Simulation summary

Within rev-vdW-DF2, a Mg substitutional on Sc in cubic Sc4Rh7Ge6 (Im-3m) (1 in every 8 substituted) is found to have a near-Fermi-level density of states (DOS, window half-width ≈ 0.4 eV) of 0.428 states/eV per atom.

orthorhombic LaScHfPt2 (F222) was studied in DFT (PBEsol), where its near-Fermi-level density of states (DOS, window half-width ≈ 0.4 eV) equals 0.840 states/eV per atom, its polycrystalline shear modulus in the Voigt-Reuss-Hill approximation equals 29.53 GPa, its Young's modulus (Voigt–Reuss–Hill average) equals 81.73 GPa, its Poisson's ratio (Voigt–Reuss–Hill average) equals 0.384, its longitudinal wave velocity of the polycrystalline aggregate equals 3.738 km/s and its transverse wave speed c_T in a polycrystalline solid equals 1.623 km/s.

The neutral C interstitial in hexagonal ZrAgCu (P-6m2) (calculated in a cell of 36 atoms) was studied in DFT (PBEsol), where its near-Fermi-level density of states (DOS, window half-width ≈ 0.4 eV) equals 0.582 states/eV per atom.

Within r2SCAN meta-GGA, a (11-20)-oriented surface of rhombohedral FeCo2Ni (R3m) (d_slab = 3.7 Å) is found to have a near-Fermi-level density of states (DOS, window half-width ≈ 0.2 eV) of 0.830 states/eV per atom, a spin polarization near E_F of -65.10 % and a maximum atom-resolved spin moment of 3.206 μ_B.

Within MACE-MPA-0 (machine-learned potential), rhombohedral FeCo4Ni2 (R3m) is found to have a single-crystal elastic constant C44 of 61.67 GPa, a Poisson's ratio (Voigt–Reuss–Hill average) of 0.315, a longitudinal wave velocity of the polycrystalline aggregate of 5.651 km/s, a transverse wave speed c_T in a polycrystalline solid of 2.939 km/s and an elastic Debye temperature θ_D of 438.6 K.

Within vdW-DF-C09, a Cd substitutional on Cu in tetragonal CuIn2PSe2 (I-4m2) (1 in every 5 substituted) is found to have a calculated ε(lowest unoccupied) − ε(highest occupied) of 0.000 eV.

A Pd substitutional on Ni in cubic CoNiZn2 (Fm-3m) (1 in every 8 substituted) was studied in MACE-MPA-0 (machine-learned potential), where its substitutional energy equals -0.41 eV.

Within r2SCAN meta-GGA, a (100)-oriented surface of tetragonal Sc3Mo4 (I4/mmm) (d_slab = 7.9 Å) is found to have a specific surface energy of 2.22 J/m2.